Calculated properties

antiperovskite AlGd$_{3}$C
functional: r2SCAN meta-GGA
Gd-projected ⟨ω$_{ph}$⟩: 96 cm⁻¹
Al-projected ⟨ω$_{ph}$⟩: 172 cm⁻¹
C-projected ⟨ω$_{ph}$⟩: 388 cm⁻¹